Within ωB97M-V//ωB97X-D3(BJ), the abstraction reaction W(CH3)6 + CH3 → W(CH2)(CH3)5 + CH4 in the gas phase (remark: this method missed its lab check on transition metals' reaction enthalpies; a species has a lower, rearranged form) is found to have a reaction enthalpy at 298 K of -33.4 kJ/mol, a Gibbs energy of reaction at 100 °C and 1 bar of -38.8 kJ/mol, a Gibbs energy of reaction at 200 °C and 1 bar of -39.7 kJ/mol, a Gibbs energy of reaction at 300 °C and 1 bar of -40.5 kJ/mol and a Gibbs energy of reaction at 400 °C and 1 bar of -41.2 kJ/mol.
Vanadium substituting for strontium in tausonite (SrTiO3) was studied in HSE06 hybrid DFT (remark: this method missed its lab check on levels), where its zero phonon line (hole capture at charge +1) equals 1.81 eV, its relaxation energy (hole capture at charge +1) equals 1.26 eV, its mean phonon energy (hole capture at charge +1) equals 58 meV and its classical barrier to nonradiative capture (hole capture at charge +1) equals 0.06 eV.